DFT results

tetragonal TaSbRh6 (P4/mmm)
functional: HSE06
calculated bandgap: 0.00 eV

triclinic Hg2Zn2Cd2S3Se3 (P1), P1-ordered, unlike-pair fraction 75%
functional: HSE12s
remark: doubtful: it includes the strain energy of another functional's geometry
energy per atom referenced to the Cm atomic arrangement: -10.05 meV/atom

Ge2Bi2Se5, sheet, isotropic in-plane strain of +0.5%
functional: LDA
electron effective mass m*: 0.11 mₑ

tetragonal Cu2CdS4 (copper cadmium sulfide) (I41/a)
functional: SevenNet-l3i5 (machine-learned potential)
remark: doubtful: it relaxed to a cell whose proportions differ from the given one's by over 8%
C11: 86.71 GPa
C12: 49.95 GPa
C13: 47.92 GPa
C33: 104.2 GPa
C44: -13.60 GPa

Sr4MgO5 (I4/mmm)
functional: r²SCAN
formation energy per atom: -2.86 eV atom⁻¹

trigonal intermetallic NiCu (P3m1), external pressure of 8 GPa
functional: LDA
density of states within about 0.2 eV of the Fermi energy: 1.111 states/eV per atom
mean carrier speed at the Fermi energy: 2.515 10⁵ m/s
spin polarization ratio near the Fermi energy: -52.75 %
highest spin magnetic moment among all atomic sites: 0.365 μ_B

orthorhombic Sr4Ni3P (strontium nickel phosphide) (Pmm2)
functional: PBEsol
bulk elastic modulus: 37 GPa

monoclinic Ir2Bi5O12 (iridium bismuth oxide) (C2/m), shear strain of +1.5% between the [001] and [010] directions
functional: r²SCAN
nearest-neighbor distance averaged over all atoms: 2.169 Å
d_min(O–first shell): 1.977 Å
longest O–X distance (X = first-shell neighbor): 2.466 Å

rhombohedral Nb2CO2 (R-3m)
functional: rev-vdW-DF2
formation energy per atom: -1.81 eV atom⁻¹

hexagonal intermetallic Au3Cu (P63/mmc)
functional: EAM (force field)
θ_D^el: 130.1 K

monoclinic C6H16I2N2Pd (C2/c), external pressure of 3 GPa
functional: r2SCAN+rVV10
electron effective mass m*: 1.03 mₑ

orthorhombic intermetallic AgAuGa8 (C222)
functional: r²SCAN
calculated bandgap: 0.00 eV

orthorhombic Al4GaAs4Sb (Imm2), (001) in-plane biaxial strain of +1.5%
functional: HSE06
average volume per atom: 24.4 Å3/atom

tetragonal Sr2TaO4 (strontium tantalum oxide) (I4/mmm), uniaxial [100] strain of -1.5%
functional: WC
density of states within about 0.2 eV of the Fermi energy: 0.374 states/eV per atom

cubic intermetallic TiFe4Ir (F-43m), uniaxial [001] strain of +1.2%
functional: rVV10
average volume per atom: 12.7 Å3/atom

orthorhombic BaScAuTe3 (barium scandium gold telluride) (Cmcm)
functional: HSE06
unit-cell parameter a: 4.388 Å
unit cell dimension b: 14.85 Å
unit-cell parameter c: 11.21 Å
ρ_calc: 6.930 g/cm³
nearest-neighbor distance averaged over all atoms: 2.911 Å
d_min(Sc–first shell): 2.994 Å